formula & symmetry & functional & result \\
\hline
Li2 Mg2 Na1 O6 Sb1 & C2/m & r2SCAN & electron effective mass 0.48 m_e \\
La3Au8Al3 intermetallic & C2/m & r2SCAN & permittivity at 633 nm (ε1) -4.6; permittivity at 633 nm (ε2) 15 \\
modified-fluorite RuO2 & - & r2SCAN & electrons per atom (filled shells, Ru 4d) 6.0; band centre from the Fermi level (filled shells, Ru 4d) -3.09 eV; electrons per atom (filled shells, O 2p) 4.8; band centre from the Fermi level (filled shells, O 2p) -4.90 eV \\
Ta2GeC & P63/mmc & r2SCAN & width of hyperbolic range 0.00 eV; mean interband ε2 from 800 to 2500 nm 34 \\
Ba2CuGa7 intermetallic & P-4m2 & r2SCAN & interband ε2 (0.5 eV) 68; interband ε2 (0.75 eV) 42; interband ε2 (1 eV) 25; interband ε2 (1.25 eV) 20; interband ε2 (1.5 eV) 21; interband ε2 (2 eV) 27 \\
Hf2Ni2Pt intermetallic & P4/mbm & r2SCAN & unscreened plasma energy of free electrons 4.27 eV; least unscreened plasma energy over polarisations 3.49 eV; lowest plasmon 14.92 eV; plasmonic quality −ε1/ε2 at 633 nm 0.11; sunlight absorbed by an opaque piece 42 %; daylight through a 10 nm film 31 % \\
CaRh12B6 (calcium rhodium boride) & R-3m & r2SCAN & states at the Fermi level 0.77 per eV per atom \\
Tl3Sc2VSe6 (thallium scandium vanadium selenide) & C2/m & r2SCAN+rVV10 & volume 25 Å³/atom \\